DFT results

alpha-aluminum fluoride, nickel on the aluminum site (NiAl) by r²SCAN => Bader charge of the Ni atom in charge state +1 1.93 e, Bader charge of the Ni atom in charge state -1 1.52 e
α-cristobalite SiO2(101) at a single-silanol coverage of 4.9 groups/nm², etch step (*O)3SiH + HF(g) + H2O(g) → (*O)3SiF + H2(g) + H2O(g) (HF replacing H, with H2O as the proton's relay), A_cell = 1.63 nm² by transition-state theory on HSE06-D3(BJ)//r²SCAN+rVV10 (remark: r2SCAN+rVV10 missed its lab check on barriers) => log10(k/s⁻¹) for barrier crossing from the adsorbed state at 25 °C -12.1, log10(k/s⁻¹) for barrier crossing from the adsorbed state at 250 °C -2.0, log10(k/s⁻¹) for barrier crossing from the adsorbed state at 600 °C 3.2
Rh(CO)3⁻ formation through loss of neutral CO in DEA to gaseous Rh(CO)4 by r²SCAN-D4//ωB97X-D3(BJ) (remark: not checked against measurements) => thermochemical threshold Eth(0 K) -1.33 eV
the aqueous cleavage of the Si-O bond of Si(OPO(OH)2)(OSiH3)2-OSiH3 (a cluster model of SiO2) by H3PO4, 3 further explicit waters, etchant at 1 mol/L, associative path by PBE0-D3(BJ)/SMD//B3LYP-D4 (remark: this method missed its lab check) => effective activation Gibbs energy at 25 °C (maximum rise above the lowest preceding minimum, reactants included) 48.7 kJ/mol, log10 of the per-bond transition state theory rate in s⁻¹ at 25 °C in 1 M etchant 4.3
Ru(0001)-(2×2) with 0.25 ML of O in hcp sites, N atom (bonded to 2 C and Mo; N-C 1.45 to 1.46 Å, N-Mo 2.00 Å) of intact adsorbed Mo(NMe2)4, at a coverage of 0.99/nm² by RPBE ΔSCF on r²SCAN+rVV10 geometries (remark: not checked against measurements; partly dissociated, with a bond stretched by over 18%) => core-level N 1s binding-energy shift (relative to N bonded to 2 C and Mo in gaseous Mo(NMe2)4, after adding the adsorbate-free surface's work function) -0.16 eV
a-InGaZnO (In:Ga:Zn = 2:1:2), O atom (bonded to 2 In and 1 Zn at 1.91 to 2.22 Å), sample 1, generated by quenching, no defect introduced by r²SCAN with semicore states (remark: such values missed their lab check; a learned potential made the glass) => ¹⁷O NMR quadrupolar coupling parameter C_Q 3.12 MHz
PdAl(110) surface in P2_13, outer planes as cut: Al/Al/AlPd/Pd at depths of 0.0/0.4/1.1/1.8 Å by rev-vdW-DF2 (remark: not checked against measurements) => γ_surf (at mid-range chemical potentials) 1.8 J m⁻², γ_surf (Al-poor limit) 2.0 J m⁻², γ_surf (Al-rich limit) 1.6 J m⁻²
glassy Y2Si2O7, reaction Y-O + H2O → Y-OH + H-O of one molecule with one Y-O bond, at one 2.26 Å bond picked for a low product, with the attacked Y bonded to 8 O, and the leaving O to 1 Si and 2 Y at angles of 98° and 141° to the bond by r²SCAN+rVV10 (remark: a learned potential made the glass; other bonds change too) => zero-point energy correction to the pre-reaction complex energy (relative to the free gas and the empty glass) 0.13 eV
gaseous ZnCl2(thf), name: dichloro(tetrahydrofuran)zinc by ωB97M-V without VV10//ωB97X-D3(BJ) (remark: not checked against measurements) => orientationally averaged static electronic polarizability 15.1 Å^3
amorphous Ga-Zn oxide (Ga:Zn = 1:5), O atom (of a hydroxyl; neighbours Zn at 1.92 Å (which has 4 O), Zn at 2.03 Å (4 O), Zn at 2.14 Å (4 O); H at 0.993 Å; 0.99 Å from the defect) at interstitial H (charge -1; as a hydroxyl; nearest metals Zn at 2.4 Å, Zn at 2.4 Å, Zn at 2.6 Å, Zn at 2.6 Å and Zn at 2.7 Å) by HSE06 on r²SCAN geometries (remark: such values missed their lab check; a learned potential made the glass; metals trap two of the electrons, and in HSE06 such forms are almost never as stable as charge +1; includes a lasting rearrangement of the glass) => ¹⁷O NMR quadrupolar coupling parameter C_Q -5.07 MHz, asymmetry parameter η of the electric field gradient tensor 0.76
one Ar atom on pristine 2D SiO2 (freestanding hexagonal bilayer) by HSE06-D3(BJ) on r²SCAN+rVV10 geometries (remark: r2SCAN+rVV10 missed its lab check on the few such cases measured; partly strain, at r2SCAN+rVV10's lattice constant) => permeation transition-state energy relative to the gas phase 1.20 eV, permeation barrier height E(TS) − E(physisorbed) 1.32 eV, barrier from the energy minimum inside the pore to the highest point along the translocation pathway 1.05 eV
Al(Me-amd)(C2H5)2 adsorbed on Al-terminated RuAl(100), Me-amd: N,N'-dimethylacetamidinate by RPBE//rev-vdW-DF2 (remark: the same calculation in rev-vdW-DF2 missed its lab check) => E_ads (negative if bound) 0.06 eV, formation energy relative to Al(s), CH4(g), NH3(g) and H2(g) 7.62 eV